First-principles data

Task: estimate the HSE06 ΔSCF on r2SCAN+rVV10 geometries result for a C atom (bonded to 3 H and Al; one of 2 alike) of intact adsorbed AlHMe2 on Cl-terminated Si(100)-(2×1) (one Cl per dimer atom) (coverage 0.85 per nm²) (remark: its lab check passed, but had no case like this; at best metastable, as a reacted form is lower).
Answer: C 1s binding energy (referenced to the vacuum level of the adsorbate-free surface, calibrated to one measured line) 288.14 eV

Task: estimate the HSE06 hybrid DFT result for Mn on Zr's site in monoclinic ZrO2 in P21/c (charge -1, spin 2, about C1 symmetry, nucleus: O with 3 Zr at 2.07 to 2.13 Å, 2.78 Å from the atom with the most spin).
Answer: Fermi contact hyperfine coupling a_iso of ¹⁷O -1.80 MHz, axial component of the ¹⁷O hyperfine tensor, (A∥ − A_iso)/2 -0.89 MHz, CQ(¹⁷O) 1.96 MHz, nuclear quadrupole coupling asymmetry η 0.32, net spin within the atom's Voronoi cell 0.012 electrons and s-projected spin magnetization within the atom's PAW sphere 0.001 electrons

Task: estimate the harmonic transition-state theory on r2SCAN+rVV10//rev-vdW-DF2 result for the reaction N2H4* → 2 NH2* on Ru(0001) precovered with 1.9 (MeCp) per nm² (1.59 nm² cell) (remark: the same calculation in rev-vdW-DF2 missed its lab check on clean surfaces' barriers).
Answer: log₁₀ of the forward rate constant kf (s⁻¹) at 200 °C 8.9, log₁₀ of the forward rate constant kf (s⁻¹) at 300 °C 9.5, log₁₀ of the forward rate constant kf (s⁻¹) at 400 °C 9.9 and log₁₀(k_−1/s⁻¹), reverse step, per site with θ = 1 for each reacting adsorbate, T = 300 °C -8.2

Task: estimate the r2SCAN on HSE06 geometries result for P on Ga's site in zinc-blende GaP in F-43m (charge +1, spin 1/2, about C3v symmetry, nucleus: P with 4 P at 2.25 to 2.57 Å, part of the defect, 2.57 Å from the atom with the most spin) (remark: the isotropic part lacks core polarization).
Answer: isotropic hfcc a(³¹P) 2302 MHz and ³¹P dipolar HFC A_dip (A∥ = A_iso + 2A_dip) 25.6 MHz